Simulation summary

When the Cl(O)–Zn(Ga) center in monoclinic gallium sesquioxide (in its lowest form at each charge) is calculated with hybrid DFT (HSE06) (remark: the supercell may bias an open shell's anisotropy; not checked against measurements), the dE_f/dε_∥ ((001) biaxial strain, tension positive, charge state +1, EF = E_VBM) is -233 meV/% and the dE^f/dε under [100] uniaxial tension, charge state +1, EF = EV is -64 meV/%. When Bi diffusing by the vacancy mechanism in Ti2AlN (#194) (on Al's site, paired with a vacancy of Al) is calculated with RPBE on r2SCAN geometries (remark: not checked against measurements; activation energies built on it missed their lab check), the migration energy in the (001) plane is 0.75 eV and the highest saddle-point energy for solute jumps, relative to the most stable solute–vacancy pair is 0.45 eV. We ran r2SCAN+rVV10 on the reaction CBr4(g) → CBr3* + Br* (dissociative adsorption; CBr3 goes to the Al atom and Br to the N atom) at two bonded surface atoms (bare Al and bare N) on pristine AlN(10-10) (1.23 nm² cell) (remark: its k-points omit Γ, so the gap may be too wide) and found that its calculated thin-slab band gap including surface states before the reaction is 3.42 eV. When an O atom (bonded to 1 In, 1 Ga and 2 Zn; 3.83 Å from the defect) at interstitial H (charge -1; as a hydroxyl; nearest metals Ga at 2.6 Å, Ga at 2.7 Å, In at 2.9 Å, Ga at 3.0 Å and Ga at 3.4 Å) in am-InGaZnO4 is calculated with DFT (r2SCAN) (remark: not checked against measurements; a learned potential made the glass; metals trap two of the electrons, and in HSE06 such forms are almost never as stable as charge +1; includes a lasting rearrangement of the glass; without the cell's charged background, about 0.2 eV higher per unit of positive charge; with the core hole its sign may differ), the ΔEB(O 1s, initial state) with respect to the pristine-film O average is -0.32 eV and the initial-state O 1s core-level binding energy shift relative to the same atom in the defect-free structure is -0.35 eV. When a W atom (in C10H24N3W; bonded to 3 N, and to N of the surface) of the adsorbed product of the step W(NtBu)2(NMe2)2 → W(NtBu)2(NMe2)* + NMe2* on bare TiN(100) surface (coverage 0.86 per nm²) is calculated with r2SCAN+rVV10 (remark: the product may have lower forms), the shortest W–N bond length is 1.78 Å, the longest W–N bond is 2.15 Å, the bond length between adsorbate W and surface N is 2.07 Å and the vertical position with respect to the top non-H surface atom prior to adsorption is 2.1 Å. When tetragonal (P42/nmc) Hf0.5Zr0.5O2 with Ti on 12.5% of the cation sites (clamped to the polar phase's (111) plane at -2% biaxial strain, in its own lowest orientation, one quasi-random Hf14Zr14Ti4O64 cell) is calculated with DFT (r2SCAN) (remark: the same calculation in r2SCAN+rVV10 missed its lab check; the tetragonal cell is distorted, and is tetragonal only on average; linear only in small fields), the tr(ε^S)/3 (static, relative) is 39.0, the out-of-plane static permittivity at fixed strain, fourfold axis about 55° from the film normal is 43.9, the smallest principal component of the clamped static dielectric tensor is 19.3, the middle principal static relative permittivity at fixed strain is 41.1 and the largest principal static relative permittivity ε^S is 56.5. When water attack on cluster-modeled Ta2O5 (TaO(OH)2-OTaO(OH)2) with Ta-O bond rupture in aqueous solution (2 further explicit waters, in pure water, hydrolysis) is calculated with PBE0-D3(BJ)/SMD//B3LYP-D4 (remark: this method missed its lab check; rough, as its top isn't a saddle; the metal has fewer neighbors than in many solids, so may react far more easily than its film; the metal may hold too few waters; ωB97M-V's barriers on metals are below measured ones; forms with a further bridge, which can be much lower, were left out), the activation free energy at 25 °C (largest rise from the reactants or any earlier minimum) is 47.4 kJ/mol and the log10 of the reaction rate per bond in 1/s from the Eyring equation for pure water at 25 °C is 4.5. When vacancy-compensated Eu-doped HfO2 (monoclinic, P21/c) with 18.8% Eu on cation sites and 4.69% vacancies on O sites (stress-free, one quasi-random Hf26Eu6O61 cell) is calculated with hybrid DFT (HSE06) (remark: not checked against measurements), the min(apc, bpc, cpc) is 5.218 Å, the second-longest pseudocubic lattice parameter is 5.223 Å and the longest pseudocubic lattice constant is 5.355 Å. When an O atom (bonded to 2 In and 1 Ga; 2.21 Å from the defect) at an O vacancy (charge +2; the missing O was bonded to 1 In and 2 Ga; nearest metals Ga at 2.3 Å, Ga at 2.4 Å, In at 2.6 Å, Zn at 2.8 Å and Ga at 3.1 Å) in amorphous In-Ga-Zn-O (In:Ga:Zn = 2:3:1) is calculated with LAK on r2SCAN geometries (remark: such values missed their lab check; a learned potential made the glass; includes a lasting rearrangement of the glass), the electric quadrupole coupling constant C_Q of the O-17 nucleus is 4.24 MHz. We ran hybrid DFT (HSE06) on the F(O)–Ge(Y) center in C-type yttrium sesquioxide (charge -1, spin 1/2, on the Y site with 6 O at a mean 2.28 Å, about C1 symmetry, nucleus: F with 3 Y at 2.20 to 2.38 Å, part of the defect, 2.93 Å from the atom with the most spin) (remark: in a test radical the isotropic part was over 25% off the all-electron value) and found that its a_iso(¹⁹F) is -28.2 MHz and its ¹⁹F dipolar hyperfine coupling T (A∥ = A_iso + 2T) is -4.00 MHz. When the reaction Ir(CH2CHCH2)3(g) → Ir(s) + CH2CCH2(g) + 3 C2H2(g) + 5/2 H2(g) is calculated with ωB97M(2) with measured sublimation enthalpies (remark: the same calculation in ωB97M-V missed its lab check), the reaction enthalpy at 298 K is 7.52 eV. We ran TASK on O vacancy with added S near the amorphous SiO2/amorphous InGaZnO4 interface (0.8 Å into the amorphous InGaZnO4 from interface 1) (remark: one site in one model; shallow levels aren't counted; the passivant doesn't stay bonded at the defect; includes a wider rearrangement of the stack; a more oxidized form may be more stable; its depth differs with its charge) and found that its stable charge state at the a-InGaZnO4 VBM is 6 e. When an O atom (bonded to 2 In and 1 Ga; 2.75 Å from the defect) at an O vacancy (charge 0; the missing O was bonded to 3 Ga; nearest metals Ga at 1.5 Å, Ga at 2.0 Å, Ga at 2.1 Å, In at 3.5 Å and Ga at 3.7 Å) in amorphous In-Ga-O with In:Ga = 1:5 is calculated with DFT (r2SCAN) (remark: not checked against measurements; a learned potential made the glass; with the core hole its sign may differ), the ΔEB(O 1s, initial state) with respect to the pristine-film O average is -0.67 eV and the initial-state O 1s core-level binding energy shift relative to the same atom in the defect-free structure is 0.24 eV. When an Al atom (bonded to 5 O at 1.82 to 2.05 Å; 3.1 Å into the amorphous Al2O3 from the electrode's outer plane) in a stack of TaN(001)/amorphous Al2O3/TaN(001) is calculated with LAK ΔSCF on r2SCAN geometries (remark: atoms' shifts narrowly missed their lab check; one small model of the interface; the stack has a lower, rebuilt form; the oxide's binding energies are probably too high), the Al 2p CEBE (zero at EF, scale calibrated to one measured line) is 76.68 eV. When F(O) in θ-aluminum(III) oxide (on the O site with 3 Al neighbours at a mean 1.79 Å, net spin 1 μB at charge 0 and 0 μB at charge -1, in a metastable form at charge -1) is calculated with HSE06 + one-dimensional multiphonon theory (remark: one charge is never the lowest (negative U); such values missed their lab check badly, and real capture can be far faster), the σn (direct multiphonon, 300 K, q = 0) is 1.6e-15 cm², the σn (direct multiphonon, 150 K, q = 0) is 4.3e-16 cm², the σn (direct multiphonon, 450 K, q = 0) is 3.8e-15 cm², the nonradiative electron capture coefficient at room temperature, direct multiphonon emission, for a center initially in charge state 0 is 3e-08 cm³/s and the activation energy of the electron capture cross-section near 300 K, charge state 0 is 0.06 eV. We ran r2SCAN ΔSCF on r2SCAN+rVV10 geometries on a C atom (bonded to H and 2 C, and to Mo of the surface) of intact adsorbed HfCp(NMe2)3 on bare Mo(110) (coverage 0.89 per nm²) (remark: its lab check passed, but had no case like this; partly dissociated, with a bond stretched by over 18%) and found that its binding energy of the C 1s photoemission line (zero at the Fermi level, calibrated using one measured line) is 284.12 eV.